Simulation summary

rev-vdW-DF2 run on the reaction Rh(acac)(cod)* → Rh(cod)* + acac* on Rh(111) precovered with 23.5 B per nm², 1.57 nm² cell, acac: acetylacetonate, cod: 1,5-cyclooctadiene (remark: the layer has a lower arrangement that the search missed; the barrier may be far too high, as the path may not begin at the reactant's lowest pose; the saddle has no imaginary mode on a rigid slab; the surface itself rearranges; the search may have missed a lower arrangement of the layer; DFT didn't follow the whole path; the saddle is mainly another motion than the bond's breaking) finished: TS Rh···O distance (bond cleavage) = 2.26 Å, Bader charge on the adsorbate in the transition state (net) = -0.74 e, ZPE correction to the forward barrier = -0.03 eV